Calculated properties

With r2SCAN, we obtain for Si migration by the vacancy mechanism in TiO2 (P42/mnm) (rutile, on Ti's site, paired with a vacancy of Ti, charge -4) a migration barrier in all three dimensions of 1.61 eV and a highest transition state energy for dopant hopping of 1.57 eV.

With HSE06, we obtain for F_i diffusion in corundum aluminium oxide (q=-1) (remark: this method missed its lab check) a migration energy for three-dimensional diffusion of 2.36 eV.

Calculations on Ti_i diffusion in rutile stannic oxide (q=+3, unpaired electrons: 1) with CCSD(T) embedded in RPA+ (remark: At the lowest form or the saddle a carrier is only weakly bound, and spreads over much of the supercell; this method missed its lab check) yield an E_m along [0 0 1] of 1.06 eV.

Calculations on Tl migration by the vacancy mechanism in Tl3TaS4 (I-43m) (charge: 1, path: the easiest) with r²SCAN+rVV10 on a learned potential's paths yield a migration barrier of 0.15 eV.